Simulation summary

With r2SCAN-D4//ωB97X-D3(BJ), we obtain for gaseous Ta(OH) (name: hydroxotantalum) (remark: the singlet is spin-contaminated, so the true gap is probably about twice this) a singlet energy relative to the triplet (without ZPE) of 0.02 eV.

With PBE0-D3(BJ)//ωB97X-D3(BJ), we obtain for the gas-phase dissociative ionization e⁻ + tfac → CH3C(O)CHCO⁺ + CF3 + 2 e⁻ (parent molecule: the neutral radical of the trifluoroacetylacetonato ligand) (remark: not checked against measurements) a 0 K thermochemical limit for the reaction of 10.52 eV.

With PBE0-D3(BJ)//ωB97X-D3(BJ), we obtain for the gas-phase dissociative ionization e⁻ + Zn(NEtMe)2 → Zn(NEtMe) + NEtMe⁺ (rearranged) + 2 e⁻ (remark: not checked against measurements) a 0 K thermochemical limit for the reaction of 8.18 eV.

With r2SCAN-D4/SMD//B3LYP-D4, we obtain for the aqueous cleavage of the Si-P bond of SiH2(OH)-PH2 (a cluster model of phosphorus-doped silicon) by HF (3 further explicit waters, etchant at 1 mol/L, associative path) (remark: this method missed its lab check) a ΔG‡(25 °C, largest rise from reactants or any earlier minimum) of 47.0 kJ mol⁻¹ and a log10 of the Eyring rate constant per bond (s⁻¹) at 25 °C and 1 M etchant of 4.6.

With detailed balance with unit sticking on r2SCAN+rVV10//rev-vdW-DF2, we obtain for O₂ adsorbed on the Ru (0001) facet (remark: the same calculation in rev-vdW-DF2 missed its lab check on binding energies; some starts fell apart, so it may be short-lived) a base-10 logarithm of the desorption rate constant in s⁻¹ at 200 °C of 7.7, a base-10 logarithm of the desorption rate constant in s⁻¹ at 300 °C of 9.1 and a base-10 logarithm of the desorption rate constant in s⁻¹ at 400 °C of 10.1.

With PBEsol ΔSCF on r2SCAN geometries, we obtain for rhodium on the gallium site (Rh(Ga)) in beta-Ga₂O₃ (charge 0, on the Ga site with 6 O at 1.94 to 2.07 Å, atom: Ga with 4 O at 1.83 to 1.87 Å, 3.4 Å from the defect) (remark: such values missed their lab check, which had only other elements) a Ga 2p binding energy shift with respect to the corresponding site in the pristine bulk of -0.11 eV and a Ga 2p XPS chemical shift vs. the mean of all gallium sites in the defect-free crystal of -0.04 eV.

With LC-ωPBE-D3(BJ)/SMD//B3LYP-D4, we obtain for F⁻-mediated splitting of Si(OH)₂F-OSi(OH)₃ (SiO₂ model cluster) at its Si–O bond under aqueous conditions (3 further explicit waters, etchant at 1 mol/L, associative path) (remark: this method missed its lab check) a Gibbs energy change ΔG for forming the prereaction complex from the separated reactants at 25 °C of -3.9 kJ mol⁻¹, a free energy of the Si–F bond-forming transition state TS1 relative to the isolated reactants at 25 °C of 18.3 kJ mol⁻¹, a ΔGIM relative to the sum of the isolated reactants (adduct intermediate, T = 25 °C) of -4.2 kJ mol⁻¹, a ΔG_TS2 relative to the free reactants (Si-O breaking, T = 25 °C) of 62.9 kJ mol⁻¹ and a relative Gibbs energy of the post-reaction complex (25 °C, separated reactants as zero) of 8.6 kJ mol⁻¹.

With CCSD(T)//PBE0-D3(BJ), we obtain for the gas-phase reaction ZnH(OH) → Zn(OH) + H a bond dissociation enthalpy (BDE) at 298 K of 348.6 kJ mol⁻¹.

With PBE0-D3(BJ)//ωB97X-D3(BJ), we obtain for the gas-phase oxidative addition WCp2 + CH4 → WH(CH3)Cp2 (remark: the same calculation in ωB97M-V missed its lab check on transition metals' reaction enthalpies; strong spin-orbit coupling is left out) a heat of reaction ΔH at 298 K of -74.3 kJ mol⁻¹.

With rev-vdW-DF2, we obtain for CHC on Mo(110) with 10.7 preadsorbed O atoms per nm² (1.12 nm² cell) (remark: the layer has a lower arrangement that the search missed) a Bader charge on the adsorbate (net) of -0.98 e, a ΔWF on adsorption of 0.03 eV and a highest-frequency harmonic mode of the adsorbate of 3107 cm-1.

With r²SCAN, we obtain for amorphous In-Zn-O (In:Zn = 5:1) containing one interstitial O₂ molecule (at a site beside a void where it rests at charge 0 as a triplet O2 molecule, with O bonded to no metal, and O bonded to no metal) (remark: a learned potential made the glass; not checked against measurements, and a related check on crystals missed; one site in one model; in a larger cell the conduction band may take its electrons; includes a lasting rearrangement of the glass) a transition level (0/-2) below Ec of -0.20 eV and a double acceptor level (-1/-2) below Ec of -0.20 eV.

With r²SCAN, we obtain for the Al vacancy on Al/Li-terminated L12 Al3Li(110) (top atoms shifted to the lowest form found in the cut's own cell) (remark: not checked against measurements; this form of the face wouldn't be stable in equilibrium) a hTST prefactor for jumps in the [001] direction of 29 THz and an absolute value of the imaginary vibrational frequency at the transition state, along [001] of 2.2 THz.